According to DFT-r2SCAN, cubic zirconium oxysulfide has an E(VB) − E(VB−1) of 0.00 eV.
At the DFT-r2SCAN level, tetragonal CeThO4 in P4/mmm, #123 shows an E(VB) − E(VB−1) of 0.22 eV.
At the r2SCAN+rVV10 level, monoclinic C10H12IN3O6S in P21/m, #11 shows an E(VB) − E(VB−1) of 0.01 eV.
At the DFT-r2SCAN level, orthorhombic MgCuH3 in Ama2, #40 shows an E(VB) − E(VB−1) of 0.92 eV.
According to r2SCAN+rVV10, rhombohedral FrTlI2 in R-3m, #166 has an E(VB) − E(VB−1) of 0.54 eV.
At the DFT-r2SCAN level, monoclinic Pb2TeO5 in C2/c, #15 shows an E(VB) − E(VB−1) of 0.00 eV.
According to r2SCAN+rVV10, monoclinic GeSeBr in C2/m, #12 has an E(VB) − E(VB−1) of 0.71 eV.
According to DFT-r2SCAN, rhombohedral Ra2Mg(BO3)2 in R-3m, #166 has an E(VB) − E(VB−1) of 0.19 eV.
At the DFT-r2SCAN level, monoclinic SrBiO(BO3) in C2/m, #12 shows an E(VB) − E(VB−1) of 0.07 eV.
According to DFT-r2SCAN, cheremnykhite (Pb3Zn3V2TeO14) has an E(VB) − E(VB−1) of 0.00 eV.
According to r2SCAN+rVV10, C12H6N2S3 in P-1 has an E(VB) − E(VB−1) of 0.08 eV.
According to DFT-r2SCAN, tetragonal Li2AlBS4 in I-4, #82 has an E(VB) − E(VB−1) of 0.26 eV.
According to r2SCAN+rVV10, monoclinic C6O3N6 in P21, #4 has an E(VB) − E(VB−1) of 0.00 eV.
According to DFT-r2SCAN, monoclinic Li2B2S7 in C2/c, #15 has an E(VB) − E(VB−1) of 0.00 eV.
At the r2SCAN+rVV10 level, monoclinic KLiCdS2 in C2/m, #12 shows an E(VB) − E(VB−1) of 0.00 eV.
According to DFT-r2SCAN, monoclinic Ac2WN4 in C2/m, #12 has an E(VB) − E(VB−1) of 0.02 eV.
At the r2SCAN+rVV10 level, orthorhombic Cs2LiP in Cmcm, #63 shows an E(VB) − E(VB−1) of 0.04 eV.
According to r2SCAN+rVV10, Rb2CeCl8 in C2/m has an E(VB) − E(VB−1) of 0.13 eV.
According to r2SCAN+rVV10, Ca2ZnBiSb in Cmc21 has an E(VB) − E(VB−1) of 0.11 eV.
According to r2SCAN+rVV10, monoclinic C8H6O4 in P21/c, #14 has an E(VB) − E(VB−1) of 0.00 eV.
At the r2SCAN+rVV10 level, C5H4BrClCuN in P21/c shows an E(VB) − E(VB−1) of 0.00 eV.
According to r2SCAN+rVV10, monoclinic C4H10ClF2N in P21/c, #14 has an E(VB) − E(VB−1) of 0.00 eV.
At the DFT-r2SCAN level, chalcopyrite AgGaS2 in I-42d shows an E(VB) − E(VB−1) of 0.22 eV.
At the r2SCAN+rVV10 level, monoclinic Rb6AuH3Cl2 in C2/m, #12 shows an E(VB) − E(VB−1) of 0.00 eV.